DFT results

- elementary step CH3CH2OH* → CH2CH2OH* + H* on CH3-covered Ru(0001) with 5.9 preadsorbed CH3 per nm², A = 1.02 nm²: rev-vdW-DF2 C–H distance in the transition state, breaking bond 1.50 Å, TS imaginary mode frequency with a frozen slab (absolute value) 927 1/cm, net adsorbate charge at the transition state from Bader analysis -0.16 e, ZPE correction to the forward barrier -0.14 eV
- Rh(100): cyclo[C(O)CCH2CHCHCHCHCH]* → cyclo[C(O)CCH2CHCHCCHCH]* + H*: rev-vdW-DF2 C–H distance in the transition state, breaking bond 1.52 Å, TS imaginary mode frequency with a frozen slab (absolute value) 769 1/cm, net adsorbate charge at the transition state from Bader analysis -0.81 e, ZPE correction to the forward barrier -0.13 eV